* SnNi3Ge2 in P6/mmm: RPA@r2SCAN formation energy from the elements -0.2 eV per atom
* Sc2InYN4 in P4mm: DFT-r2SCAN formation energy from the elements -1.5 eV per atom